When substitutional Zn on the Al site (Zn_Al) in hexagonal LaCo4Al [P-6m2] (1/6 substitution) is calculated with r2SCAN meta-GGA, the lattice constant a is 5.206 angstrom, the unit-cell edge length c is 3.866 angstrom, the mean distance between the dopant and its 6 nearest neighbours is 2.485 angstrom and the volume change per atom is -0.206 %.

We ran HSE06 hybrid DFT on Al3P2Sb [Imm2] and found that its lattice constant a is 4.028 angstrom, its lattice constant b is 12.08 angstrom, its unit-cell edge length c is 5.695 angstrom, its theoretical density is 3.171 g/cc, its nearest-neighbor distance averaged over all atoms is 2.416 angstrom and its shortest interatomic distance d_min is 2.376 angstrom.

We ran r2SCAN meta-GGA on substitutional Si on the Ge site (Si_Ge) in hexagonal LaCu3Ge2 [P6_3/mmc] (1/12 substitution) and found that its lattice constant a is 4.104 angstrom, its unit-cell edge length c is 14.14 angstrom, its mean distance between the dopant and its 10 nearest neighbours is 2.721 angstrom and its volume change per atom is -0.405 %.

When substitutional Te on the S site (Te_S) in a sheet of NbS2H (1/18 substitution) is calculated with HSE06 hybrid DFT, the lattice constant a is 3.322 angstrom, the separation of the outermost nuclei along the surface normal is 3.686 angstrom, the mean distance between the dopant and its 6 nearest neighbours is 2.766 angstrom and the areal strain based on area per atom is 0.733 %.

When orthorhombic HfZr2Rh2NiAl3 [Amm2] is calculated with r2SCAN meta-GGA, the lattice constant a is 3.474 angstrom, the lattice constant b is 12.18 angstrom, the unit-cell edge length c is 7.064 angstrom, the theoretical density is 7.852 g/cc, the nearest-neighbor distance averaged over all atoms is 2.606 angstrom and the shortest interatomic distance d_min is 2.442 angstrom.

We ran r2SCAN meta-GGA on Ge5Si9C2 [Pm] and found that its lattice constant a is 6.438 angstrom, its lattice constant b is 3.719 angstrom and its unit-cell edge length c is 12.30 angstrom.

When substitutional Re on the Cu site (Re_Cu) in cubic copper(I) tetracyanoborate [P-43m] (1/4 substitution) is calculated with r2SCAN meta-GGA, the lattice constant a is 5.393 angstrom, the mean distance between the dopant and its 4 nearest neighbours is 1.935 angstrom and the volume change per atom is 0.428 %.

When S substituting for Te (site 1 of 3) in Pt2Te3 [R-3m] (16.7% S) is calculated with r2SCAN meta-GGA, the lattice constant a is 3.945 angstrom, the unit-cell edge length c is 54.15 angstrom, the mean distance between the dopant and its 3 nearest neighbours is 2.550 angstrom and the volume change per atom is -2.423 %.

We ran r2SCAN meta-GGA on substitutional P on the N site (P_N) in tetragonal ZrWN [P4/nmm] (1/8 substitution) and found that its lattice constant a is 3.030 angstrom, its unit-cell edge length c is 9.765 angstrom, its mean distance between the dopant and its 6 nearest neighbours is 2.428 angstrom and its volume change per atom is 3.198 %.

We ran r2SCAN meta-GGA on trigonal YScN2 [P-3m1] and found that its lattice constant a is 3.325 angstrom and its unit-cell edge length c is 16.29 angstrom.

When substitutional Na on the Cu site (Na_Cu) in β-CuCNS [P6_3mc] (1/8 substitution) is calculated with r2SCAN meta-GGA, the lattice constant a is 3.864 angstrom, the unit-cell edge length c is 11.04 angstrom, the avg. dopant–NN distance is 2.178 angstrom and the volume change per atom is 5.230 %.

When Re substituting for Ta in double perovskite Sr2AlTaO6 [Fm-3m] (1 in 4) is calculated with r2SCAN meta-GGA, the lattice constant a is 7.783 angstrom, the mean distance between the dopant and its 6 nearest neighbours is 1.974 angstrom and the volume change per atom is -0.412 %.

When substitutional Cd on the Si site (Cd_Si) (next to 3 Co and 6 Ti) in hexagonal TiCoSi [P-62m] (1/9 substitution) is calculated with r2SCAN meta-GGA, the lattice constant a is 6.050 angstrom, the unit-cell edge length c is 3.707 angstrom, the mean distance between the dopant and its 9 nearest neighbours is 2.633 angstrom and the volume change per atom is 2.716 %.

When substitutional Pb on the Sb site (Pb_Sb) in trigonal BaLaPd2Sb2 [P-3m1] (1/8 substitution) is calculated with r2SCAN meta-GGA, the lattice constant a is 4.647 angstrom, the unit-cell edge length c is 8.962 angstrom, the mean distance between the dopant and its 3 nearest neighbours is 2.741 angstrom and the volume change per atom is 0.084 %.

When substitutional Ga on the Zn site (Ga_Zn) in cubic CoPtZn2 [Fm-3m] (1/16 substitution) is calculated with DFT (PBEsol), the lattice constant a is 5.881 angstrom, the mean distance between the dopant and its 8 nearest neighbours is 2.527 angstrom and the volume change per atom is 0.185 %.

We ran r2SCAN meta-GGA on hexagonal TiCu2Al [P6_3/mmc] and found that its lattice constant a is 4.107 angstrom and its unit-cell edge length c is 7.587 angstrom.

When monoclinic Ba2CaTaO6 [C2/m] is calculated with r2SCAN meta-GGA, the lattice constant a is 10.40 angstrom, the lattice constant b is 5.999 angstrom and the unit-cell edge length c is 6.039 angstrom.

When substitutional Sc on the Ti site (Sc_Ti) in monoclinic titanium trisulphide [P2_1/m] (1/8 substitution) is calculated with r²SCAN+D3(BJ), the lattice constant a is 5.000 angstrom, the lattice constant b is 3.400 angstrom, the unit-cell edge length c is 8.851 angstrom, the mean distance between the dopant and its 8 nearest neighbours is 2.625 angstrom and the volume change per atom is 1.578 %.

We ran r2SCAN meta-GGA on Sr substituting for Y in YAl6 [P4/nbm] (1 in 4) and found that its lattice constant a is 5.893 angstrom, its unit-cell edge length c is 7.925 angstrom, its mean distance between the dopant and its 12 nearest neighbours is 3.230 angstrom and its volume change per atom is 1.936 %.

We ran r2SCAN meta-GGA on Mg substituting for Au in Au [Fm-3m] (1 in 27) and found that its lattice constant a is 4.122 angstrom, its mean distance between the dopant and its 12 nearest neighbours is 2.885 angstrom and its volume change per atom is -0.090 %.

When substitutional Fe on the Ni site (Fe_Ni) (8-fold site) in hexagonal Ni5Si3 [P6_3/mcm] (1/20 substitution) is calculated with r2SCAN meta-GGA, the lattice constant a is 6.621 angstrom, the unit-cell edge length c is 4.676 angstrom, the mean distance between the dopant and its 8 nearest neighbours is 2.340 angstrom and the volume change per atom is -0.153 %.

When rhombohedral CaCoNi2Ga4 [R-3m] is calculated with r2SCAN meta-GGA, the lattice constant a is 4.004 angstrom, the unit-cell edge length c is 26.96 angstrom, the theoretical density is 6.594 g/cc, the nearest-neighbor distance averaged over all atoms is 2.521 angstrom and the shortest interatomic distance d_min is 2.420 angstrom.

When LaMnF5 [C2/c] is calculated with r2SCAN meta-GGA (remark: not the ground state), the lattice constant a is 9.505 angstrom, the lattice constant b is 6.955 angstrom and the unit-cell edge length c is 8.046 angstrom.

We ran r²SCAN+rVV10 on substitutional Ag on the Pb site (Ag_Pb) (5-fold site) in orthorhombic Pb3CdS4 [Imm2] (1/9 substitution) and found that its lattice constant a is 3.904 angstrom, its lattice constant b is 8.220 angstrom, its unit-cell edge length c is 12.06 angstrom, its mean distance between the dopant and its 5 nearest neighbours is 2.670 angstrom and its volume change per atom is -2.566 %.

We ran r2SCAN meta-GGA on Pd2GaS3 [Cm] and found that its lattice constant a is 6.460 angstrom, its lattice constant b is 11.34 angstrom, its unit-cell edge length c is 6.632 angstrom, its theoretical density is 5.444 g/cc, its nearest-neighbor distance averaged over all atoms is 2.275 angstrom and its β angle of the conventional unit cell is 108.0 deg.

We ran r2SCAN meta-GGA on rhombohedral In3Se [R-3m] and found that its lattice constant a is 3.985 angstrom, its unit-cell edge length c is 23.35 angstrom, its theoretical density is 6.568 g/cc, its nearest-neighbor distance averaged over all atoms is 2.969 angstrom and its mean Se–neighbor distance (6 nearest neighbors) is 2.922 angstrom.

We ran r2SCAN meta-GGA on Ga substituting for Zn (site 3 of 3) in Be2Cd2Zn3S7 [Cm] (1 in 6) and found that its lattice constant a is 12.51 angstrom, its lattice constant b is 3.776 angstrom, its unit-cell edge length c is 11.70 angstrom, its mean distance between the dopant and its 4 nearest neighbours is 2.452 angstrom and its volume change per atom is 1.440 %.

We ran r2SCAN meta-GGA on tetragonal MgNiIn5 [P4/mmm] and found that its lattice constant a is 4.507 angstrom and its unit-cell edge length c is 7.590 angstrom.

When Sn substituting for Ca in CaGeO3 perovskite [Pnma] (1 in 8) is calculated with r2SCAN meta-GGA, the lattice constant a is 5.295 angstrom, the lattice constant b is 7.476 angstrom, the unit-cell edge length c is 5.288 angstrom, the mean distance between the dopant and its 8 nearest neighbours is 2.583 angstrom and the volume change per atom is 1.066 %.

We ran r2SCAN meta-GGA on substitutional Sn on the Nb site (Sn_Nb) (site 2 of 5) in trigonal TiNb5Al2C4 [P3m1] (1/20 substitution) and found that its lattice constant a is 3.126 angstrom, its unit-cell edge length c is 19.10 angstrom, its mean distance between the dopant and its 3 nearest neighbours is 2.546 angstrom and its volume change per atom is 0.807 %.

When tetragonal BaRuRhP2 [I-4m2] is calculated with r2SCAN meta-GGA, the lattice constant a is 3.978 angstrom and the unit-cell edge length c is 12.60 angstrom.

When Bi substituting for Pb in PbSe2 [I4/mcm] (1 in 8) is calculated with r2SCAN meta-GGA, the lattice constant a is 6.513 angstrom, the unit-cell edge length c is 7.687 angstrom, the mean distance between the dopant and its 8 nearest neighbours is 3.134 angstrom and the volume change per atom is -0.402 %.